Calculated properties

- YIrAsO in P4/nmm, No. 129, N_i^×, periodic cell with 32 atoms: r2SCAN maximum host-atom displacement 0.431 angstrom
- PtBi2 in P-3m1, No. 164, O_i^×, periodic cell with 27 atoms: PBEsol maximum host-atom displacement 0.591 angstrom
- LaPO4 in P6222, neutral Cu interstitial, 36-atom cell: HSE06 maximum host-atom displacement 0.370 angstrom
- CuIrGeS4 in Imma, No. 74, H_i^×, periodic cell with 28 atoms: r2SCAN maximum host-atom displacement 0.207 angstrom
- LaAg5 in F-43m, No. 216, N_i^×, periodic cell with 24 atoms: r2SCAN maximum host-atom displacement 0.498 angstrom
- Y2AuZn3Ga4 in P-4m2, neutral C interstitial, 30-atom cell: r2SCAN maximum host-atom displacement 0.250 angstrom
- ScRuGa5 in P4/mmm, No. 123, O_i^×, periodic cell with 28 atoms: r2SCAN maximum host-atom displacement 0.287 angstrom
- La5PdCu2 in Fmmm, No. 69, La_Cu^×, periodic cell with 32 atoms: r2SCAN maximum host-atom displacement 0.357 angstrom
- CoAg3Al3 in R3m, No. 160, V_Al^× (site 3 of 3), periodic cell with 28 atoms: PBEsol (remark: doubtful: the cells may differ in a second way, such as a distortion that only some of them made, so their differences needn't come from the stated change) maximum host-atom displacement 0.215 angstrom
- BeZnSe2 in Cm, neutral Cu interstitial, 32-atom cell: r2SCAN maximum host-atom displacement 0.224 angstrom
- La6Ge2AsTe3 in P-1, No. 2, Ge_i^×, periodic cell with 36 atoms: r2SCAN maximum host-atom displacement 0.429 angstrom
- ScTiP in P4/nmm, neutral N interstitial, 48-atom cell: r2SCAN maximum host-atom displacement 0.219 angstrom
- Ca4Ag3Ge in R-3m, No. 166, B_i^×, periodic cell with 32 atoms: r2SCAN maximum host-atom displacement 0.312 angstrom
- CuBiSF2 in Cmcm, No. 63, V_S^×, periodic cell with 30 atoms: r2SCAN maximum host-atom displacement 0.765 angstrom
- MgLaSn in P63/mmc, No. 194, C_i^×, periodic cell with 36 atoms: r2SCAN maximum host-atom displacement 0.221 angstrom
- YbNi2 in Fd-3m, No. 227, V_Yb^×, periodic cell with 24 atoms: PBEsol (remark: doubtful) maximum host-atom displacement 0.402 angstrom
- Sc3PdGa5 in P31m, No. 157, Ga_i^×, periodic cell with 27 atoms: r2SCAN maximum host-atom displacement 1.347 angstrom
- HfZrO4 in I41md, No. 109, V_Zr^×, periodic cell with 48 atoms: HSE06 maximum host-atom displacement 0.248 angstrom
- Ta4CoSi in P4/mcc, neutral He interstitial, 24-atom cell: r2SCAN maximum host-atom displacement 0.158 angstrom
- Rh2Cd5 in Pbam, No. 55, Ar_i^×, periodic cell with 28 atoms: r2SCAN maximum host-atom displacement 0.292 angstrom
- Ga5AlP3As3 in P3m1, No. 156, H_i^×, periodic cell with 36 atoms: r2SCAN maximum host-atom displacement 0.466 angstrom
- Li2ScMnS4 in P2/m, neutral Cu interstitial, 32-atom cell: r2SCAN maximum host-atom displacement 0.463 angstrom
- Au2AgZn in P4/mmm, No. 123, N_i^×, periodic cell with 32 atoms: r2SCAN maximum host-atom displacement 0.596 angstrom
- HgRhF6 in R-3, No. 148, Hg_i^×, periodic cell with 32 atoms: r2SCAN maximum host-atom displacement 0.774 angstrom
- Sr2CaPbTe4 in P2/m, neutral O interstitial, 32-atom cell: r2SCAN maximum host-atom displacement 0.492 angstrom
- BaPd2Bi3 in R-3m, No. 166, N_i^×, periodic cell with 24 atoms: r2SCAN maximum host-atom displacement 0.361 angstrom
- GeSi2C3 in Cm, No. 8, Ge_C^× (site 1 of 3), periodic cell with 54 atoms: HSE06 maximum host-atom displacement 0.341 angstrom
- Rb2MnF5 in P4/mmm, No. 123, H_i^×, periodic cell with 32 atoms: r2SCAN maximum host-atom displacement 0.580 angstrom
- Zr3AlO in Cmcm, No. 63, V_Zr^× (15-fold site), periodic cell with 30 atoms: r2SCAN maximum host-atom displacement 0.221 angstrom
- WCr3 in Fm-3m, No. 225, O_i^×, periodic cell with 32 atoms: r2SCAN maximum host-atom displacement 0.324 angstrom
- SnSi3 in C2/m, No. 12, Sn_i^×, periodic cell with 32 atoms: r2SCAN maximum host-atom displacement 1.479 angstrom
- In2AlN3 in R3, No. 146, Cu_i^×, periodic cell with 24 atoms: r2SCAN maximum host-atom displacement 0.283 angstrom